{"formula": "monoclinic Sc2CuAs", "sg": "P2_1/m", "xc": "r²SCAN", "reflectance at 450 nm [%]": 43, "reflectance at 550 nm [%]": 35, "reflectance at 633 nm [%]": 38, "reflectance at 650 nm [%]": 40}
{"formula": "Mg2InN", "sg": "Cmcm", "xc": "r²SCAN", "reflectance at 450 nm [%]": 61, "reflectance at 550 nm [%]": 59, "reflectance at 633 nm [%]": 59, "reflectance at 650 nm [%]": 59}